{"compound": "MgO", "system": "substitutional fluorine impurity at the oxygen site", "method": "HSE06", "distance between F and its nearest neighbor Mg in the +1 charge state [angstrom]": 2.20, "displacement of F from the lattice site in charge state +1 [angstrom]": 0.01}